Computed values

| Crystal | Symmetry | Functional | Result |
|---|---|---|---|
| Y$_2$Cu$_3$Zn$_4$ | #69 | DFT-r2SCAN | ε$_2$^inter(3 eV) 7.8; ε$_2$^inter(5 eV) 6.4 |
| Ca2Mg3 | P4/mmm | DFT-r2SCAN | ε$_2$^inter(3 eV) 4.9; ε$_2$^inter(5 eV) 1.8 |
| LaIrAl$_4$ | #51 | DFT-r2SCAN | ε$_2$^inter(3 eV) 17; ε$_2$^inter(5 eV) 10 |
| Mg3ZrAg4 | P4/mmm | DFT-r2SCAN | ε$_2$^inter(3 eV) 8.7; ε$_2$^inter(5 eV) 3.3 |
| Sn$_3$SeS$_3$ | #11 | r²SCAN+rVV10 | ε$_2$^inter(0.5 eV) 1.9; ε$_2$^inter(0.75 eV) 2.0; ε$_2$^inter(1 eV) 1.4; ε$_2$^inter(1.25 eV) 2.7; ε$_2$^inter(1.5 eV) 3.7; ε$_2$^inter(2 eV) 4.7 |
| La$_2$Sc$_2$Ge$_2$O | #139 | DFT-r2SCAN | ε$_2$^inter(0.5 eV) 28; ε$_2$^inter(0.75 eV) 15; ε$_2$^inter(1 eV) 15; ε$_2$^inter(1.25 eV) 15; ε$_2$^inter(1.5 eV) 15; ε$_2$^inter(2 eV) 15 |
| Mg$_3$Pt$_4$Ge$_4$ | #71 | DFT-r2SCAN | ε$_2$^inter(3 eV) 11; ε$_2$^inter(5 eV) 7.2 |
| Sr$_2$Zn$_4$In$_3$Al | #115 | DFT-r2SCAN | ε$_2$^inter(0.5 eV) 33; ε$_2$^inter(0.75 eV) 26; ε$_2$^inter(1 eV) 18; ε$_2$^inter(1.25 eV) 15; ε$_2$^inter(1.5 eV) 16; ε$_2$^inter(2 eV) 22 |
| VMn$_2$Zn | #123 | DFT-r2SCAN | ε$_2$^inter(3 eV) 18; ε$_2$^inter(5 eV) 7.5 |
| Ni$_2$ZnAl$_2$ | #164 | DFT-r2SCAN | ε$_2$^inter(0.5 eV) 40; ε$_2$^inter(0.75 eV) 18; ε$_2$^inter(1 eV) 17; ε$_2$^inter(1.25 eV) 17; ε$_2$^inter(1.5 eV) 17; ε$_2$^inter(2 eV) 10 |
| Sc$_4$Ru$_5$Ga | #123 | DFT-r2SCAN | ε$_2$^inter(0.5 eV) 70; ε$_2$^inter(0.75 eV) 27; ε$_2$^inter(1 eV) 11; ε$_2$^inter(1.25 eV) 7.2; ε$_2$^inter(1.5 eV) 8.0; ε$_2$^inter(2 eV) 8.2 |
| Sc$_4$Ni$_3$Ga | #166 | DFT-r2SCAN | ε$_2$^inter(0.5 eV) 103; ε$_2$^inter(0.75 eV) 28; ε$_2$^inter(1 eV) 14; ε$_2$^inter(1.25 eV) 8.4; ε$_2$^inter(1.5 eV) 5.7; ε$_2$^inter(2 eV) 9.2 |